First-principles data

An In atom (bonded to 5 O; to 6 O without the defect; 2.42 Å from the defect) at an O vacancy (charge +2; the missing O was bonded to 2 In and 1 Zn; nearest metals In at 2.2 Å, Zn at 2.3 Å, In at 2.4 Å, Ga at 3.2 Å and In at 3.5 Å) in low-density a-InGaZnO₄ model with ρ = 4.75 g·cm⁻³ was studied in LAK on r²SCAN geometries (remark: such values missed their lab check, which had only other elements; a learned potential made the glass; includes a lasting rearrangement of the glass; the sign means little, as η is near 1), where its quadrupole coupling C_Q of ¹¹⁵In equals -154 MHz.